At the r2SCAN+SOC level, the (101) surface of MgTaN2 (I41/amd) (3.8 Å film) shows an electron affinity of 3.02 eV.
At the DFT-LDA level, the Cd2KCsP2 (11-20) surface (P-3m1) (film 8.8 angstroms in thickness) shows an electron affinity of 2.80 eV.
According to DFT-LDA, an atomically thin sheet of MoWS3Te (Pm) (2-layer slab) has an electron affinity of 4.84 eV.
According to r2SCAN+D3(BJ), a sheet of HBiSe2O6 (remark: doubtful) has an electron affinity of 1.94 eV.
According to DFT-LDA, the PtTlAsO6 (11-20) surface (P312) (film 10.2 angstroms in thickness) has an electron affinity of 6.90 eV.
According to HSE, the (1 0 0) surface of strontium lanthanum gallate (SrLaGaO4) (I4mm) (film 7.7 angstroms in thickness) has an electron affinity of 1.45 eV.
According to r²SCAN, the CdMg2S2Se (0 1 0) surface (Cmc21) (film 7.1 angstroms in thickness) has an electron affinity of 3.42 eV.
According to r2SCAN+SOC, an atomically thin sheet of In2TeS (R3m) (3-layer slab) (remark: doubtful) has an electron affinity of 5.35 eV.
According to r²SCAN, the (010) surface of Cs2BaCd2O4 (C2/m) (7.9 Å film) has an electron affinity of 1.57 eV.
At the rVV10 level, an atomically thin sheet of Sn2TeS6 (P-31m) (thickness 1 layer) shows an electron affinity of 5.26 eV.
According to MS0, the HgCu2SiS3Se (0 1 0) surface (Cm) (film 3.9 angstroms in thickness) has an electron affinity of 4.33 eV.
According to r²SCAN, the GaIn4AsSb4 (11-20) surface (R3m) (film 6.7 angstroms in thickness) has an electron affinity of 4.40 eV.
According to HSE, the HfFe2F8 (1 1 0) surface (I-42m) (film 7.0 angstroms in thickness) has an electron affinity of 3.47 eV.
At the SCAN level, the Bi4S5Se (0 1 0) surface (C2/m) (film 4.0 angstroms in thickness) shows an electron affinity of 4.23 eV.
At the HSE level, the Zn2Cd3S3Se2 (1 0 0) surface (Imm2) (film 4.0 angstroms in thickness) shows an electron affinity of 3.31 eV.
At the HSE level, the (1 1 0) surface of cesium hexafluorotitanate (Cs2TiF6) (Fm-3m) (film 6.4 angstroms in thickness) shows an electron affinity of 2.23 eV.
At the r2SCAN+SOC level, the (010) surface of Ca3Ir2Ge4 (C2/m) (6.4 Å film) shows an electron affinity of 3.87 eV.
According to r2SCAN+D3(BJ), a sheet of rhombohedral Bi2Te3 (R-3m) (3 layers) has an electron affinity of 4.39 eV. As measured, Bi2Te3 (R-3m) has an electron affinity of 5.2 eV.
According to r2SCAN-L, the (010) surface of BeCdHgTe3 (Cm) (10.9 Å film) has an electron affinity of 3.69 eV.
According to HSE, neutral antisite As on the Se sublattice in a sheet of AsSeCl (36-atom simulation cell) (remark: doubtful) has an electron affinity of 5.65 eV.
According to r²SCAN, the GaInSb2 (1 1 0) surface (Pmc21) (film 11.6 angstroms in thickness) has an electron affinity of 3.92 eV.
At the r2SCAN+rVV10 level, an atomically thin sheet of Sc2Sb2Se3Te3 (Cm) (thickness 1 layer) (remark: doubtful) shows an electron affinity of 4.09 eV.
At the DFT-LDA level, the ZnCd4SeTe4 (11-20) surface (R3m) (film 6.7 angstroms in thickness) shows an electron affinity of 4.01 eV.
At the HSEsol level, the Zn4CdSeTe4 (1 0 0) surface (Imm2) (film 4.3 angstroms in thickness) shows an electron affinity of 2.97 eV.